At the r2SCAN meta-GGA level, an O atom (bonded to 1 In and 2 Ga; 2.74 Å from the defect) at an O vacancy holding one H (charge +1; as H on metal; the missing O was bonded to 3 In and 1 Ga; nearest metals In at 2.0 Å, Ga at 2.0 Å, In at 2.7 Å, In at 3.3 Å and Ga at 3.6 Å) in amorphous multicomponent oxide with In, Ga and Zn cations in a mole ratio of 2:1:1 (remark: such values missed their lab check; a learned potential made the glass) shows an oxygen-17 quadrupolar coupling C_Q of 4.97 MHz and an EFG asymmetry parameter η of 0.25. According to r²SCAN+rVV10, tetragonal (P42/nmc) ZrO2 with Sn on 3.12% of the cation sites and uncompensated vacancies on 3.12% of the O sites (stress-free, one quasi-random Zr31SnO62 cell) has a mean Born effective charge on Sn atoms of 1.81 e, a mean Born effective charge on Zr atoms of 5.47 e and a mean Born effective charge on O atoms of -2.76 e. At the RPBE level, cubic RuAl (Pm$\bar{3}$m) (relaxed [111] tensile loading at a fixed hydrostatic pressure of 4 GPa, with the pressurized crystal as the stress and strain reference) shows a tensile stress (true) at 1% extension of 3.05 GPa, a tensile stress (true) at 2.5% extension of 7.06 GPa, a tensile stress (true) at 5% extension of 12.6 GPa, a tensile stress (true) at 7.5% extension of 16.7 GPa, a tensile stress (true) at 10% extension of 19.7 GPa and a tensile stress (true) at 12.5% extension of 21.6 GPa. According to r²SCAN+rVV10, the reaction Si-C + HCl → Si-Cl + H-C of one molecule with one Si-C bond in Si$_{32}$C$_{16}$O$_{48}$H$_{32}$ model of organosilicate glass (SiCOH) in which one bridge in four is CH$_2$ (single typical site prior to adsorption: bond length 1.86 Å, Si to be attacked with 2 O and 2 C neighbors, departing C with 2 H and 2 Si neighbors at 107°, 110° and 115° to the bond) (remark: the glass is a bond-switching model) has a net atomic charge on the attacked Si (Bader) of 3.04 e and a q$_{Bader}$(leaving C) of -1.40 e. At the a collision-limit estimate on ωB97M-V//PBE0-D3(BJ) level, the gas-phase reaction Si(SiH3)F3 → SiF3 + SiH3 (remark: not checked against measurements) shows an upper limit of log10 k∞ (k∞ in s⁻¹) at 200 °C of -20.4, an upper limit of log10 k∞ (k∞ in s⁻¹) at 300 °C of -13.7 and an upper limit of log10 k∞ (k∞ in s⁻¹) at 400 °C of -9.0. At the ωB97X-D3(BJ) level, gaseous CdF2⁺ (doublet, cation of: cadmium difluoride) shows a shortest centre–ligand Cd–F bond distance of 1.900 angstrom, a maximum centre-to-ligand Cd–F distance of 2.323 angstrom and a fluorine–cadmium–fluorine angle of 180 °. According to r²SCAN molecular dynamics, one impact of a neutral 25 eV Ar atom on bare monoclinic HfO2(-111) (incident along the normal, aimed at a point 0.1 Å from the highest atom, which is O, on a line that passes 0.10 Å from O at the top and 1.82 Å from Hf 0.9 Å below the top, slab at 0 K) (remark: not checked against measurements; one trajectory, not a mean) has a number of the slab's bonds left broken (between the atoms that remain, after relaxing) of 2 and a number of new bonds in the slab (between the atoms that remain, after relaxing) of 4. According to transition-state theory on r²SCAN+rVV10, the reaction [C2H3O2]* + HfCp2Me2 → Me* + [C2H3O2]Hf(C5H5)2Me* (HfCp2Me2 = bis(cyclopentadienyl)dimethylhafnium) at a full inhibitor layer of acetic acid (bound by AcOH → C2H3O2* + ½ H2; 7.4 per nm²) on bare W(110) (1.48 nm² cell, gas at 10 Pa) (remark: not checked against measurements; from a constrained structure, not a true saddle; with estimated vibrations) has an activation energy for reaction out of the adsorbed state from the Arrhenius equation at 250 °C of 6.92 eV, a log10 of the pre-exponential factor for the reaction from the adsorbed state in s⁻¹ at 250 °C of 10.0, a log10(k/s⁻¹) from the adsorbed state at 250 °C of -56.6 and a decadic logarithm of the reaction probability per incident molecule at 250 °C of -70.7. At the LAK + Boltzmann transport with a constant mean free path level, MgCu2-type SrAl$_2$ (structure optimized with r2SCAN) (remark: the same calculation in r2SCAN missed its lab check) shows an effective carrier density derived from the magnitude of the averaged Hall coefficient at 295 K of 1.56 ×10²² cm⁻³ and a Hall mobility at 295 K normalized to a 1 nm mean free path of 3.01 cm²/Vs. At the ωB97X-D3(BJ) level, gaseous GeMe(OH) (name: hydroxo(methyl)germanium) shows a Hirshfeld charge q(Ge) of 0.30 e, a Hirshfeld charge of the methyl ligand of -0.12 e and a sum of Hirshfeld atomic charges over the OH ligand of -0.18 e. According to RPBE//r²SCAN+rVV10, the reaction Al(hfac)2* + F* + Hhfac(g) → Al(hfac)3* + HF(g) at a top Al atom (originally bonded to 5 F) on amorphous-state AlF$_3$ (surface unit cell of 1.39 nm²) (remark: not checked against measurements; a state may be metastable; crowded by its periodic images; one site of one small amorphous model) has a reaction energy of the ligand's uptake of 1.63 eV. According to HSE06 + one-dimensional multiphonon theory, a Si vacancy defect (Vac$_{\mathrm{Si}}$) in zinc-blende Si$_{0.5}$Ge$_{0.5}$ (ordered compound, not a random alloy, M$_{tot}$(q = -2) = 2 μB, M$_{tot}$(q = -3) = 1 μB) (remark: the spin is unsure; such values missed their lab check badly, and real capture can be far faster) has a direct multiphonon electron capture cross-section at 300 K, charge state -2 of 1.2e-18 cm², a direct multiphonon electron capture cross-section at 150 K, charge state -2 of 1.4e-19 cm², a direct multiphonon electron capture cross-section at 450 K, charge state -2 of 2.8e-18 cm², a C$_n$ (300 K, direct multiphonon capture, defect charge q = -2 before capture) of 2.5e-11 cm³/s and an apparent activation energy for thermally activated electron capture, from σ$_n$(T) near 300 K, capture at charge -2 of 0.06 eV.